compound	system	functional	remark	ionization potential change ΔI compared with the bare slab (bulk valence band top to vacuum level, both faces averaged) [eV]
a free-standing (101) film of 6 cation layers cut from polar orthorhombic (Pca21) ZrO2	polar axis c, with 1 × (OH⁻ added on the positive face and H⁺ added on the negative face) per 37 Å² cell	r2SCAN+rVV10	not checked against measurements; the bare film is only metastable; sensitive to the arrangement of H	-0.30
slab model of the orthorhombic Pbcn Hf0.5Zr0.5O2 (100) surface (free-standing, 6 cation layers)	hkl relative to a 4.9 Å × 5.7 Å × 5.2 Å cell, alternating Hf and Zr cation planes, each surface covered with 1 HF per 30 Å² cell	r2SCAN+rVV10	not checked against measurements; the bare film is only metastable; sensitive to the arrangement of H	0.32